N on O's site with added F near the interface of amorphous SiO2 on amorphous InGaZnO4 (model 2), 6.4 Å into the amorphous InGaZnO4 from interface 1 by r²SCAN (remark: one site in one model; includes a wider rearrangement of the stack; an unsure charge correction; a nearby site is lower; a lower state of another sort isn't counted; not checked against measurements) -> energy to release F to an interstitial site 7.0 Å into amorphous InGaZnO4, Fermi level at the VBM of amorphous InGaZnO4 0.25 eV